First-principles data

compound  symmetry  method  result
AgBiOBr₂  P2₁/m  r2SCAN+rVV10  density 7.51 g cm⁻³; energy above the lowest-energy combination of other phases 11 meV atom⁻¹; cohesion energy 3.24 eV atom⁻¹
Rb₂TiMoF₆  Fm3̄m  GGA-PBE  density 4.48 g cm⁻³; energy above the lowest-energy combination of other phases 625 meV atom⁻¹; cohesion energy 4.32 eV atom⁻¹; total DOS at the Fermi energy 0.62 per eV per atom
Hf4B2O  R-3m  r²SCAN  density 12.63 g cm⁻³; cohesion energy 7.02 eV atom⁻¹; total DOS at the Fermi energy 0.567 per eV per atom
Ti₃CoB₂  Amm2  GGA-PBE  density 5.39 g cm⁻³; energy above the lowest-energy combination of other phases 41 meV atom⁻¹; cohesion energy 6.21 eV atom⁻¹; total DOS at the Fermi energy 0.79 per eV per atom
PbGeF₈  C2/m  r²SCAN  density 5.19 g cm⁻³; energy above the lowest-energy combination of other phases 4 meV atom⁻¹; cohesion energy 3.66 eV atom⁻¹
(N₄H₄)(Cl₂)₂  P1̄  rev-vdW-DF2  density 1.86 g cm⁻³
AgCa2InSe4  Cmmm  r2SCAN+rVV10  density 5.31 g cm⁻³; energy above the lowest-energy combination of other phases 45 meV atom⁻¹; cohesion energy 4.00 eV atom⁻¹
ScCrO2  R-3m  r2SCAN+U  density 4.03 g cm⁻³; energy above the lowest-energy combination of other phases 197 meV atom⁻¹